## a-Al2O3 (7.2 OH/nm²), surface Al atom (bonded to 5 O, and to N of the adsorbate; 1.9 Å below the adsorbate-free surface's top heavy atom) beside intact adsorbed 1,2,4-triazole, 0.90 nm⁻² coverage
r2SCAN ΔSCF on r2SCAN+rVV10 geometries results
remark: one small patch, and a learned potential made the glass; the surface is metastable, as it has a lower form
Al 2p3/2 BE shift from the substrate signal: 0.50 eV
initial-state part of BE(Al 2p3/2) − BE(substrate Al 2p3/2): 0.42 eV
final-state term of ΔEB(Al 2p3/2) relative to the substrate peak: 0.08 eV